Calculated properties

| crystal | system | theory | quadrupole coupling eQVzz/h of ⁷³Ge [MHz] | net spin on the atom (in its Voronoi cell) [electrons] |
|---|---|---|---|---|
| rutile GeO2 | Mo incorporated on the Ge sublattice (Mo_Ge), charge +1, spin 1/2, about D2h symmetry, nucleus: Ge with 6 O at 1.87 to 1.94 Å, 3.47 Å from the atom with the most spin, mean of 4 alike | r2SCAN on HSE06 geometries | 17.2 | 0.005 |